MACE-MPA-0+D3(BJ) (machine-learned potential) gives the C_N defect (site 2 of 4) in monoclinic Si2GeN4 (space group P21/m, no. 11) (1/16 substitution) a substitution energy of 2.7 eV.

SevenNet-l3i5 (machine-learned potential) predicts that Sb substituting for Sn (3-fold site) in Sn2SiS4 (space group P21/c) (1 in 8) (remark: doubtful: it includes the strain energy of another functional's geometry) has a substitution energy of 1.1 eV.

revTPSS predicts that the La_Mg defect (site 2 of 3) in monoclinic magnesium zinc oxide (MgZnO2) (space group Cm, no. 8) (1/6 substitution) (remark: doubtful: it includes the strain energy of another functional's geometry) has a substitution energy of 0.5 eV.

GGA-PBEsol gives Ga substituting for Si (next to 1 Nb, 9 Si, 1 Ta and 3 W) in TaNbWSi6 (space group P2) (1 in 24) a substitution energy of 0.4 eV.

GGA-PBEsol predicts that the Mg_In defect (site 1 of 2) in trigonal indium gallium aluminum antimonide (In2GaAlSb4) (space group P3m1, no. 156) (1 in every 8, with -2.4% equibiaxial strain parallel to (0001) in the ordered crystal's frame) has a substitution energy of -0.3 eV.

r²SCAN predicts that the As_P defect (site 2 of 3) in monoclinic In2Al2P3Sb (space group Pm, no. 6) (1/12 substitution) (remark: doubtful: it includes the strain energy of another functional's geometry) has a substitution energy of 0.0 eV.

TPSS predicts that the Ga_Cd defect in tetragonal tin cadmium selenide (SnCdSe2) (space group P4/mmm, no. 123) (1/8 substitution) (remark: doubtful: it includes the strain energy of another functional's geometry) has a substitution energy of 0.1 eV.

MACE-MPA-0 (machine-learned potential) predicts that the Ag_Pd defect in cubic Laves phase SrPd2 (1/16 substitution) has a substitution energy of 0.3 eV.

GGA-PBE gives the Li_Ag defect in cubic silver selenide (AgSe) (space group F-43m, no. 216) (1/16 substitution) a substitution energy of -1.3 eV.

PW91 gives the N_O defect (site 2 of 4) in monoclinic Ca2GeO4 (calcium orthogermanate) (space group P21/c, no. 14) (1/16 substitution) (remark: doubtful: it includes the strain energy of another functional's geometry) a substitution energy of 5.4 eV.

PET-OMAD-S (machine-learned potential) gives Sb substituting for Ge in MoAlGe (space group P3212) (1 in 9) a substitution energy of 0.6 eV.

GGA-PBEsol gives the Ga_Al defect (next to 9 Al and 5 Ru) in tetragonal intermetallic Ru2Al3 (space group I4/mmm, no. 139) (1/27 substitution) a substitution energy of 0.5 eV.

PET-OMat-S (machine-learned potential) predicts that Cu substituting for Ni (site 1 of 2) in CoNi3Si8 (space group Pmmm) (1 in 6) has a substitution energy of 1.7 eV.

PET-MAD-S 1.6 (machine-learned potential) predicts that Al substituting for Zn in Li4Zn4As3P (space group P-43m) (1 in 8) has a substitution energy of 0.2 eV.

GGA-PBEsol predicts that P substituting for S in Rh3Pb2S2 (space group R-3m) (1 in 8) has a substitution energy of 0.5 eV.

LDA predicts that the As_C defect (next to 3 Si) in trigonal GeSiC2 (space group P3m1, no. 156) (1/18 substitution) (remark: doubtful: it relaxed to a cell whose proportions differ from the given one's by over 8%) has a substitution energy of 1.7 eV.